DFT results

crystal & space group & system & functional & remark & result \\
\hline
monoclinic In$_2$GeSiO$_7$ & Cm & -1.5% biaxial strain in the (001) plane & GGA-PBE & doubtful & hole mass (harmonic mean over directions) 2.459 m_e \\
tetragonal BaMn$_2$SnO$_6$ & P4/mmm & at 3 GPa & DFT-LDA & - & density of states within about 0.2 eV of the Fermi level 0.265 states/eV per atom; spin polarisation near the Fermi level 44.85 %; largest spin moment on one atom 2.724 μB \\